| formula | space group | case | theory | result |
|---|---|---|---|---|
| Mn4Mg2Se4TeS | Cm, #8 | - | PBEsol | volume 25.5 Å³ per atom |
| C3H5N3O8 | Cmc2_1, #36 | at p = 8 GPa | vdW-DF3-opt2 | theoretical smallest direct gap 3.398 eV |